Calculated properties

| compound | case | method | remark | reaction enthalpy at 298 K [eV] |
|---|---|---|---|---|
| reaction W(CH3)6(g) + 3 chd(g) → W(s) + 3 C6H6(g) + 6 CH4(g) | chd: 1,3-cyclohexadiene | ωB97M-V with measured sublimation enthalpies | this method missed its lab check | -8.32 |